Simulation summary

formula & space group & functional & result \\
\hline
ErInNi & P-62m, No. 189 & r2SCAN & plasma energy ħω_p along a 3.0 eV; ω$_{p}$ (E ∥ c) 5.1 eV \\
Ge$_{3}$Y$_{5}$ & P6$_{3}$/mcm, No. 193 & r2SCAN & intraband plasma frequency Ω$_{p}$ 1.7 eV; rms electron speed at E$_{F}$ 0.23 ×10⁶ m/s; ω$_{log}$ 13 meV; Allen–Dynes root-mean-square phonon frequency ω$_{2}$ 16 meV; EPC constant λ × second moment of the phonon energy ⟨ω²⟩ 72 meV²; λ-weighted median phonon energy 14 meV \\
FePt$_{4}$ & I4/m, No. 87 & PBEsol & plasma frequency of the majority-spin carriers 2.5 eV; majority-spin electronic density of states N_↑(E$_{F}$) 0.58 per eV per atom; EPC constant λ (majority spin) 0.32; spin-resolved λ$_{tr}$ for the majority channel 0.36; spin-resolved plasma frequency (minority channel) 3.0 eV; minority-spin density of states at the Fermi level 0.78 per eV per atom \\
tetragonal MnRh$_{2}$Sb & - & PBEsol & plasma frequency of the majority-spin carriers 4.0 eV; majority-spin electronic density of states N_↑(E$_{F}$) 0.19 per eV per atom; EPC constant λ (majority spin) 0.23; spin-resolved λ$_{tr}$ for the majority channel 0.28; spin-resolved plasma frequency (minority channel) 2.4 eV; minority-spin density of states at the Fermi level 0.14 per eV per atom \\
GdRhSi$_{3}$ & I4mm, No. 107 & PBEsol & ħω_p for each spin channel 2.5 eV; single-spin density of states at the Fermi energy 0.19 per eV per atom; λ$_{e}$-ph (spin-up and spin-down carriers, each) 0.39; spin-resolved λ$_{tr}$ (either spin channel) 0.39 \\
CaPRu$_{2}$Si & I4mm, No. 107 & r2SCAN & plasma energy ħω_p along a 3.9 eV; ω$_{p}$ (E ∥ c) 4.2 eV \\
HfNiCuSi2 & I-4m2 & PBEsol + spin-orbit coupling & intraband plasma frequency Ω$_{p}$ 4.4 eV; rms electron speed at E$_{F}$ 0.61 ×10⁶ m/s; total DOS at the Fermi level (both spins) 0.27 per eV per atom; λ$_{ep}$ 0.19; transport e-ph coupling strength (λ$_{tr}$) 0.20; median phonon energy weighted by α_tr²F(ω)/ω 17 meV \\
AuBaGeZn$_{2}$ & I4mm, No. 107 & r2SCAN & plasma energy ħω_p along a 4.7 eV; ω$_{p}$ (E ∥ c) 5.2 eV \\
C$_{2}$TaZr & R-3m, No. 166 & r2SCAN & plasma energy ħω_p along a 6.1 eV; ω$_{p}$ (E ∥ c) 6.5 eV \\
Rh$_{3}$Si$_{4}$ & Pnma, No. 62 & PBEsol & plasma energy ħω_p along a 1.9 eV; plasma frequency along the b axis 4.3 eV; ω$_{p}$ (E ∥ c) 2.9 eV \\
Ge$_{3}$NiSr & I4mm, No. 107 & r2SCAN & plasma energy ħω_p along a 5.2 eV; ω$_{p}$ (E ∥ c) 4.1 eV \\
Al$_{8}$Si & I4/mmm, No. 139 & r2SCAN & intraband plasma frequency Ω$_{p}$ 10.8 eV; rms electron speed at E$_{F}$ 1.38 ×10⁶ m/s; total DOS at the Fermi level (both spins) 0.37 per eV per atom; λ$_{ep}$ 0.54; transport e-ph coupling strength (λ$_{tr}$) 0.48; median phonon energy weighted by α_tr²F(ω)/ω 23 meV \\